First-principles data

formula & system & theory & remark & result \\
\hline
amorphous phase of In-Ga-Zn-O with 10:1:1 cation stoichiometry & Ga atom (bonded to 4 O; 3.72 Å from the defect) at an O vacancy (charge +2; the missing O was bonded to 2 In and 1 Zn; nearest metals Zn at 1.7 Å, In at 2.5 Å, In at 2.6 Å, In at 3.4 Å and In at 3.5 Å) & HSE06 on r2SCAN geometries & such values missed their lab check; a learned potential made the glass & ⁷¹Ga C_Q 14.4 MHz \\
amorphous In-Ga-O with In:Ga = 1:1 & Ga atom (bonded to 4 O; to 5 O without the defect; 2.53 Å from the defect) at an O vacancy with one H 2.1 Å away (charge -1; as H on metal; the missing O was bonded to 1 In and 2 Ga; the metals nearest to the vacant site are Ga at 1.4 Å, In at 1.7 Å, Ga at 2.5 Å, Ga at 3.4 Å and Ga at 3.4 Å) & r²SCAN & such values missed their lab check; a learned potential made the glass; the structure isn't a minimum in HSE06; metals trap two of the electrons, and in HSE06 such forms are almost never as stable as charge +1 & ⁷¹Ga C_Q 29.0 MHz; quadrupolar asymmetry 0.68 \\
amorphous In-Ga-O with In:Ga = 1:2 & Ga atom (bonded to 4 O; 3.52 Å from the defect) at an O vacancy (charge 0; the missing O was bonded to 1 In and 2 Ga; nearest metals Ga at 1.2 Å, In at 2.2 Å, Ga at 2.6 Å, Ga at 2.8 Å and Ga at 3.5 Å) & r²SCAN & such values missed their lab check; a learned potential made the glass & ⁷¹Ga C_Q 27.5 MHz; quadrupolar asymmetry 0.53 \\
amorphous Ga$_2$O$_3$ & Ga atom (bonded to 5 O at 1.82 to 1.99 Å), defect-free, quenched sample 5 & r2SCAN with semicore states & such values missed their lab check; a learned potential made the glass & ⁷¹Ga C_Q 6.7 MHz \\
amorphous Ga-Zn oxide (Ga:Zn = 1:1) & Ga atom (bonded to 4 O at 1.79 to 1.96 Å), defect-free, quenched sample 3 & r2SCAN with semicore states & such values missed their lab check; a learned potential made the glass & ⁷¹Ga C_Q 25.0 MHz \\
amorphous Ga-Zn-O with Ga:Zn = 2:1 & Ga atom (bonded to 5 O; 3.66 Å from the defect) at interstitial H (charge -1; as H on metal; nearest metals Ga at 1.6 Å, Ga at 2.0 Å, Ga at 2.5 Å, Ga at 3.1 Å and Zn at 3.4 Å) & LAK on r2SCAN geometries & such values missed their lab check; a learned potential made the glass; usually not the lowest form at this charge; the sign means little, as η is near 1 & ⁷¹Ga C_Q -17.9 MHz \\
amorphous phase of In-Ga-Zn-O with 1:4:1 cation stoichiometry & Ga atom (bonded to 5 O; 3.58 Å from the defect) at an O vacancy (charge +2; the missing O was bonded to 2 In and 1 Ga; nearest metals In at 2.3 Å, Ga at 2.7 Å, In at 2.8 Å, Ga at 3.1 Å and Ga at 3.3 Å) & LAK on r2SCAN geometries & such values missed their lab check; a learned potential made the glass; the sign means little, as η is near 1 & ⁷¹Ga C_Q 15.0 MHz \\
amorphous InGaZnO4 of low density (5.53 g/cm³) & Ga atom (bonded to 4 O; 3.54 Å from the defect) at an O vacancy with one H 2.6 Å away (charge -1; as H on metal; the missing O was bonded to 2 In and 1 Zn; the metals nearest to the vacant site are In at 1.5 Å, In at 1.9 Å, Zn at 3.3 Å, Zn at 3.4 Å and Zn at 3.5 Å) & r²SCAN & such values missed their lab check; a learned potential made the glass; the structure isn't a minimum in HSE06; metals trap two of the electrons, and in HSE06 such forms are almost never as stable as charge +1 & ⁷¹Ga C_Q 13.8 MHz; quadrupolar asymmetry 0.84 \\
amorphous phase of In-Ga-Zn-O with 1:3:6 cation stoichiometry & Ga atom (bonded to 4 O; 3.81 Å from the defect) at interstitial H (charge -1; as a hydroxyl; nearest metals Ga at 2.5 Å, Zn at 2.7 Å, Ga at 2.8 Å, Zn at 2.9 Å and In at 2.9 Å) & HSE06 on r2SCAN geometries & such values missed their lab check; a learned potential made the glass; metals trap two of the electrons, and in HSE06 such forms are almost never as stable as charge +1; includes a lasting rearrangement of the glass & ⁷¹Ga C_Q 12.7 MHz \\
amorphous In-Ga-O with In:Ga = 1:5 & Ga atom (neighbours O at 1.81, 1.83, 1.88 and 2.07 Å; nearest metal Ga at 2.84 Å; 2.88 Å from the defect) at an O vacancy (charge +2; the missing O was bonded to 1 In and 2 Ga; nearest metals In at 2.3 Å, Ga at 2.5 Å, Ga at 2.9 Å, Ga at 3.1 Å and Ga at 3.3 Å) & r²SCAN & such values missed their lab check; a learned potential made the glass; includes a lasting rearrangement of the glass & ⁷¹Ga C_Q 35.1 MHz; quadrupolar asymmetry 0.65 \\
amorphous Ga-Zn-O with Ga:Zn = 5:1 & Ga atom (bonded to 4 O at 1.83 to 1.84 Å), defect-free, quenched sample 6 & r2SCAN with semicore states & such values missed their lab check; a learned potential made the glass & ⁷¹Ga C_Q 12.5 MHz \\
amorphous In-Ga oxide (In:Ga = 2:1) & Ga atom (bonded to 5 O; 3.78 Å from the defect) at interstitial H (charge -1; as H on metal; nearest metals In at 1.8 Å, In at 1.9 Å, In at 2.9 Å, In at 3.0 Å and Ga at 3.7 Å) & LAK on r2SCAN geometries & such values missed their lab check; a learned potential made the glass; usually not the lowest form at this charge & ⁷¹Ga C_Q -18.7 MHz \\
amorphous In-Ga-Zn oxide (In:Ga:Zn = 2:1:2) & Ga atom (bonded to 4 O; 2.49 Å from the defect) at interstitial H (charge +1; as a hydroxyl; nearest metals Ga at 2.5 Å, Ga at 2.5 Å, Zn at 2.6 Å, In at 2.7 Å and In at 2.7 Å) & LAK on r2SCAN geometries & such values missed their lab check; a learned potential made the glass; includes a lasting rearrangement of the glass; the sign means little, as η is near 1 & ⁷¹Ga C_Q 9.7 MHz \\
amorphous phase of In-Ga-Zn-O with 3:2:1 cation stoichiometry & Ga atom (bonded to 4 O; to 5 O without the defect; 3.70 Å from the defect) at an O vacancy (charge +2; the missing O was bonded to 3 In; nearest metals In at 2.0 Å, In at 2.3 Å, In at 2.4 Å, Ga at 3.1 Å and Ga at 3.4 Å) & r²SCAN & such values missed their lab check; a learned potential made the glass & ⁷¹Ga C_Q 19.6 MHz; quadrupolar asymmetry 0.51 \\
amorphous phase of In-Ga-Zn-O with 1:3:2 cation stoichiometry & Ga atom (bonded to 5 O; 2.69 Å from the defect) at interstitial H (charge -1; as a hydroxyl; nearest metals Ga at 2.4 Å, Ga at 2.7 Å, Ga at 2.7 Å, In at 2.7 Å and In at 2.8 Å) & r²SCAN & such values missed their lab check; a learned potential made the glass; metals trap two of the electrons, and in HSE06 such forms are almost never as stable as charge +1 & ⁷¹Ga C_Q -14.1 MHz; quadrupolar asymmetry 0.49 \\
amorphous phase of In-Ga-Zn-O with 1:2:1 cation stoichiometry & Ga atom (bonded to 4 O; 3.46 Å from the defect) at interstitial H (charge -1; as H on metal; nearest metals Zn at 1.6 Å, Zn at 1.8 Å, Zn at 2.9 Å, In at 3.3 Å and Ga at 3.5 Å) & r²SCAN & such values missed their lab check; a learned potential made the glass; usually not the lowest form at this charge; includes a lasting rearrangement of the glass & ⁷¹Ga C_Q 14.7 MHz; quadrupolar asymmetry 0.72 \\
amorphous Ga-Zn-O with Ga:Zn = 1:5 & Ga atom (bonded to 4 O; 3.76 Å from the defect) at an O vacancy with one H 2.5 Å away (charge -1; as H on metal; the missing O was bonded to 1 Ga and 3 Zn; the metals nearest to the vacant site are Ga at 1.6 Å, Zn at 1.6 Å, Zn at 1.7 Å, Zn at 2.5 Å and Ga at 3.2 Å) & HSE06 on r2SCAN geometries & such values missed their lab check; a learned potential made the glass; metals trap two of the electrons, and in HSE06 such forms are almost never as stable as charge +1 & ⁷¹Ga C_Q -12.4 MHz \\
amorphous phase of In-Ga-Zn-O with 2:3:1 cation stoichiometry & Ga atom (bonded to 5 O; 3.85 Å from the defect) at an O vacancy holding one H (charge -1; as H on metal; the missing O was bonded to 1 In, 1 Ga and 1 Zn; nearest metals In at 1.8 Å, Zn at 2.1 Å, Ga at 2.3 Å, In at 3.2 Å and In at 3.3 Å) & r²SCAN & such values missed their lab check; a learned potential made the glass; it may ionize in a larger cell; metals trap two of the electrons, and in HSE06 such forms are almost never as stable as charge +1; includes a lasting rearrangement of the glass & ⁷¹Ga C_Q -12.2 MHz; quadrupolar asymmetry 0.82 \\
amorphous phase of In-Ga-Zn-O with 2:1:3 cation stoichiometry & Ga atom (bonded to 4 O; to 5 O without the defect; 2.28 Å from the defect) at an O vacancy (charge +2; the missing O was bonded to 1 In, 1 Ga and 2 Zn; nearest metals Zn at 2.2 Å, Ga at 2.3 Å, Zn at 2.4 Å, In at 2.6 Å and Zn at 3.4 Å) & LAK on r2SCAN geometries & such values missed their lab check; a learned potential made the glass & ⁷¹Ga C_Q 17.7 MHz \\
amorphous phase of In-Ga-Zn-O with 2:1:1 cation stoichiometry & Ga atom (bonded to 4 O; to 5 O without the defect; 3.07 Å from the defect) at an O vacancy holding two H (charge 0; as two H on metals; the missing O was bonded to 1 In, 2 Ga and 1 Zn; nearest metals Ga at 1.7 Å, Zn at 1.8 Å, In at 2.2 Å, Ga at 3.1 Å and In at 3.7 Å) & HSE06 on r2SCAN geometries & such values missed their lab check; a learned potential made the glass & ⁷¹Ga C_Q 21.4 MHz \\
amorphous phase of In-Ga-Zn-O with 3:1:2 cation stoichiometry & Ga atom (bonded to 4 O; to 5 O without the defect; 2.70 Å from the defect) at an O vacancy with one H 2.8 Å away (charge -1; as H on metal; the missing O was bonded to 1 In, 1 Ga and 2 Zn; the metals nearest to the vacant site are Ga at 1.5 Å, In at 1.8 Å, Zn at 2.7 Å, Zn at 2.9 Å and Zn at 3.0 Å) & HSE06 on r2SCAN geometries & such values missed their lab check; a learned potential made the glass; it may ionize in a larger cell; metals trap two of the electrons, and in HSE06 such forms are almost never as stable as charge +1 & ⁷¹Ga C_Q 21.3 MHz \\
amorphous phase of In-Ga-Zn-O with 1:1:2 cation stoichiometry & Ga atom (bonded to 4 O; 3.83 Å from the defect) at an O vacancy (charge +2; the missing O was bonded to 1 Ga and 3 Zn; nearest metals Zn at 2.2 Å, Zn at 2.3 Å, Zn at 2.3 Å, Ga at 2.7 Å and Zn at 3.2 Å) & HSE06 on r2SCAN geometries & such values missed their lab check; a learned potential made the glass; the sign means little, as η is near 1 & ⁷¹Ga C_Q -19.1 MHz \\
amorphous In-Ga-Zn oxide (In:Ga:Zn = 4:2:3) & Ga atom (bonded to 4 O; 3.20 Å from the defect) at an O vacancy holding one H (charge -1; as H on metal; the missing O was bonded to 2 In and 1 Ga; nearest metals In at 1.8 Å, In at 1.8 Å, Ga at 2.1 Å, In at 3.1 Å and Ga at 3.2 Å) & LAK on r2SCAN geometries & such values missed their lab check; a learned potential made the glass; it may ionize in a larger cell; metals trap two of the electrons, and in HSE06 such forms are almost never as stable as charge +1 & ⁷¹Ga C_Q 16.2 MHz \\
amorphous In-Ga-Zn oxide (In:Ga:Zn = 3:1:1) & Ga atom (bonded to 5 O; 3.94 Å from the defect) at interstitial H (charge -1; as H on metal; nearest metals In at 1.8 Å, In at 2.2 Å, In at 2.8 Å, Ga at 3.6 Å and In at 3.6 Å) & r²SCAN & such values missed their lab check; a learned potential made the glass; the structure isn't a minimum in HSE06; usually not the lowest form at this charge; includes a lasting rearrangement of the glass & ⁷¹Ga C_Q -32.1 MHz; quadrupolar asymmetry 0.34 \\